First-principles data

Zr$_2$CoSb (P2$_1$/m) | DFT (r2SCAN) | mean atomic volume: 20.0 Å³ per atom
Cs2AgF8 (C2/m) | DFT (r2SCAN) | CBM effective mass: 4.10 m_0
HfRhAl (P-62m) | DFT (r2SCAN) | ε″ (interband, 0.5 eV): 71 | ε″ (interband, 0.75 eV): 27 | ε″ (interband, 1 eV): 23 | ε″ (interband, 1.25 eV): 18 | ε″ (interband, 1.5 eV): 15 | ε″ (interband, 2 eV): 22
Mg2Ir6B (Fm-3m) | DFT (r2SCAN) | calculated band gap E$_g$: 0.00 eV
CeTh$_4$O$_{10}$ (R-3m) | DFT (r2SCAN) | E$_{form}$: -4.09 eV/atom
CsHf$_2$(PO$_4$)$_3$ (R-3c) | r2SCAN shifted to the HSE06 gap | direct absorption edge (α = 1 μm⁻¹): 7.27 eV | calculated onset–gap separation (E$_{onset}$ − E$_{gap}$): 0.16 eV | direct absorption edge (α = 10 μm⁻¹): 7.36 eV | α at 589 nm (direct transitions only): 0.00 per μm | ideal solar cell efficiency for a 0.5 μm thick absorber with direct absorption only: 0.0 %
Y$_2$IrSn$_6$ (Cmmm) | DFT (r2SCAN) | Y 4d orbital occupancy per atom: 2.2 | occupied Y 4d band centre relative to E$_F$: -2.10 eV | Ir 5d orbital occupancy per atom: 8.2 | occupied Ir 5d band centre relative to E$_F$: -2.69 eV | Sn 5s orbital occupancy per atom: 1.4 | occupied Sn 5s band centre relative to E$_F$: -7.35 eV
Ta$_3$S$_5$ (P1) | DFT (r2SCAN) | worst-axis ρ$_{0λ}$: 647 ×10⁻¹⁶ Ω m²
URuB4 (Cmmm) | DFT (r2SCAN) | B 2p orbital occupancy per atom: 2.3 | occupied B 2p band centre relative to E$_F$: -4.82 eV
CuPdTe$_3$ (P2$_1$/m) | r2SCAN+rVV10 | real part of the dielectric function at 633 nm: -11 | imaginary dielectric function ε$_2$(633 nm): 21
Mo$_2$Al$_8$Si (C2/m) | DFT (r2SCAN) | Mo 4d orbital occupancy per atom: 5.9 | occupied Mo 4d band centre relative to E$_F$: -2.46 eV | Al 3p orbital occupancy per atom: 2.0 | occupied Al 3p band centre relative to E$_F$: -4.15 eV | Si 3p orbital occupancy per atom: 2.5 | occupied Si 3p band centre relative to E$_F$: -3.91 eV
Cu$_6$SnWS$_8$ (F-43m) | DFT (r2SCAN) | S 3p orbital occupancy per atom: 4.7 | S 3p-band center vs. VBM (occupied states): -4.11 eV
Li3Mo(PO4)2 (C2/m) | r2SCAN+U | formation energy relative to the convex hull: 11 meV per atom | density ρ: 3.61 g cm⁻³
Cs2PbV3F12 (C2/m) | r2SCAN+U shifted to the HSE06 gap | calculated onset–gap separation (E$_{onset}$ − E$_{gap}$): 0.00 eV | direct absorption edge (α = 10 μm⁻¹): 1.07 eV | α at 589 nm (direct transitions only): 0.00 per μm | ideal solar cell efficiency for a 0.5 μm thick absorber with direct absorption only: 13.1 %
Ag$_3$BO$_3$ (P6$_3$/mmc) | hybrid DFT (HSE06) | calculated band gap E$_g$: 0.63 eV
UOCl$_2$ (Pbam) | r2SCAN+U | single-crystal elastic constant C11: 44.7 GPa | single-crystal elastic constant C12: 14.3 GPa | single-crystal elastic constant C13: 21.7 GPa | single-crystal elastic constant C22: 54.8 GPa | single-crystal elastic constant C23: 15.5 GPa | single-crystal elastic constant C33: 121 GPa
CsK$_2$LiH$_4$ (Cmcm) | hybrid DFT (HSE06) | calculated minimum direct band gap: 4.39 eV | calculated E$_g$^SOC: 4.39 eV
CuCrGeS4 (Imma) | DFT (r2SCAN) | mean Bader effective charge Q$_B$ of Cu: 0.60 e | mean Bader effective charge Q$_B$ of Cr: 1.41 e | mean Bader effective charge Q$_B$ of Ge: 1.39 e | mean Bader effective charge Q$_B$ of S: -0.85 e
CsKHgO$_2$ (I4mm) | DFT (r2SCAN) | shortest Hg–O bond length: 1.97 Å | shortest K–O bond length: 2.79 Å | shortest Cs–O bond length: 2.80 Å
ZnPdScO$_4$ (C2/c) | hybrid DFT (HSE06) | largest magnitude of the magnetisation integrated over one Pd-centred atomic sphere: 0.56 μB | largest magnitude of the magnetisation integrated over one O-centred atomic sphere: 0.16 μB
Ba$_3$Ag$_4$In$_4$ (C2/m) | DFT (r2SCAN) | plasma energy ħω_p: 3.37 eV | √⟨v_F²⟩: 4.76 ×10⁵ m/s | λ × ρ$_0$: 22.2 ×10⁻¹⁶ Ω m² | ħω_p,min: 2.43 eV | largest principal value of ω$_p$: 4.00 eV | resistivity–mean free path product along the best axis: 15.4 ×10⁻¹⁶ Ω m²
SrAu$_5$Al$_2$ (Immm) | DFT (r2SCAN) | reflectivity (450 nm): 70 % | reflectivity (550 nm): 74 % | reflectivity (633 nm): 74 % | reflectivity (650 nm): 74 %
LaCrPuO$_6$ (P-31c) | r2SCAN shifted to the HSE06 gap | refractive index in the long-wavelength limit: 2.36 | clamped-ion dielectric permittivity ε(∞): 5.55 | index of refraction at 589 nm: 3.09 | birefringence Δn at long wavelengths: 0.392 | optical birefringence at 589 nm: 1.065 | direct absorption edge (α = 1 μm⁻¹): 2.07 eV
SrLaAgAu (Amm2) | DFT (r2SCAN) | real part of the dielectric function at 633 nm: -5.8 | imaginary dielectric function ε$_2$(633 nm): 8.0